DFT results

C12H14N4O2 in P21/c, at 1.5 GPa by DFT (LDA) → theoretical E_gap 3.03 eV
orthorhombic CaCdCu4O6 in Pmm2, (001) in-plane biaxial strain of +0.5% by PBEsol+DMFT → theoretical E_gap 1.89 eV
monoclinic C8H18N2Te4 in C2/m, at 0.5 GPa by rev-vdW-DF2 → theoretical E_gap 0.52 eV
double perovskite Ba2ZnMoO6 by HSE12 → theoretical E_gap 4.15 eV
orthorhombic ordered K2LiAl0.5Ga0.5P2 in I222, at 2 GPa by DFT (r2SCAN) → theoretical E_gap 2.13 eV
tetragonal ordered Sr0.5Ba0.5HfO3 in P4/mmm by HSE06@PBE → theoretical E_gap 5.45 eV
Cd3Zn3Se5Te in P3m1, +1.6% biaxial strain in the (0001) plane, other dimensions held by M05-2X → theoretical E_gap 3.70 eV
CdS in P3121 by DFT (PBEsol) (remark: doubtful) → theoretical E_gap 0.50 eV; vs experimental value: CdS (phase not stated): band gap 2.4 eV (bulk macrocrystals)